DFT results

According to r2SCAN meta-GGA, Sc14HfTi (Amm2) has an average volume per atom of 24.2 A^3/atom.